Calculated properties

Crystal, Case, Method, Distance between the B-W neighbours that the load stretches most (at 0% strain) [Å], Largest void radius at 0% strain (measured to the nearest nucleus) [Å]
interstitial B at the Σ3 (111)[1-10] symmetric tilt grain boundary in bcc W, "one B atom per 0.17 nm² of boundary, pulled along its normal at 0 K with the lateral lattice held, 30-site bicrystal 4.5 Å across at its narrowest with boundaries 14 Å apart, strain counted from the clean bicrystal's length", r2SCAN, 2.19, 1.9